DFT results

Task: estimate the HSE06 on r2SCAN geometries result for an In atom (with a share of the trapped electrons; neighbours O at 2.13, 2.19, 2.20 and 2.51 Å; nearest metal Zn at 2.75 Å; 3.85 Å from the defect) at an O vacancy holding one H (charge -1; as H on metal; the missing O was bonded to 1 Ga and 2 Zn; nearest metals Ga at 1.7 Å, Zn at 1.9 Å, Zn at 2.1 Å, Ga at 3.2 Å and Ga at 3.6 Å) in amorphous InGaZnO4 (remark: such values missed their lab check, which had only other elements; a learned potential made the glass; it may ionize in a larger cell; metals trap two of the electrons, and in HSE06 such forms are almost never as stable as charge +1).
Answer: ¹¹⁵In NQCC (C_Q) -307 MHz and asymmetry parameter η of the electric field gradient tensor 0.41